* tetragonal copper cadmium germanium selenide: HSE06 hybrid DFT theoretical E$_{g}$^dir 0.85 eV; vs measured: band gap 1.29 eV (α, stannite type)
* 1H-CaAlSi (11-22) surface: r2SCAN meta-GGA electron work function 3.89 eV
* triclinic Na$_{6}$Mo$_{10}$O$_{33}$ (space group P-1): r2SCAN meta-GGA incompressibility 42 GPa
* rhombohedral lithium hexafluoroantimonate (01-12) surface (space group R-3): HSE06, as a correction to r²SCAN+rVV10 IP (HSE06) 12.40 eV, depth of the HSE06 conduction band edge below the vacuum level at the most stable surface 4.64 eV
* orthorhombic ZnInON (space group Pca2$_{1}$): r²SCAN+rVV10 ΔH$_{f}$ -0.88 eV per atom
* stibnite antimony trisulfide (100) surface (space group Pnma), slab: large: the study of adsorption in HSE06+D4 (starting from r²SCAN+rVV10's structures) CO adsorption energy (HSE06+D4) -0.01 eV
* tetragonal ThPt$_{2}$Zn$_{4}$ (201) surface (space group P4$_{2}$/mnm): r2SCAN meta-GGA surface energy per unit area 1.35 J/m^2
* tetragonal Fe$_{5}$Al$_{2}$Si (space group I4/mmm): r2SCAN meta-GGA average volume per atom 11.8 Å³/atom